Calculated properties

Pb2GeS4 (space group P21/c) by DFT (r2SCAN) → magnetic moment 0.00 μB/atom
B2 PtAl (space group Pm-3m, No. 221) by DFT (r2SCAN) → magnetic moment 0.00 μB/atom
Th3AsN3 (space group R3m, No. 160) by hybrid DFT (HSE06) → magnetic moment 0.00 μB/atom
SrGe26Te27 (space group Fm-3m, No. 225) by HSEsol → magnetic moment 0.00 μB/atom